DFT results

K8Ag2MoS8 in P2/c
functional: r²SCAN
cell volume per atom: 34 Å3/atom

strontium iron ruthenium silicide Sr2Fe3RuSi4 in P1, No. 1
functional: r²SCAN
bulk elastic modulus: 81 GPa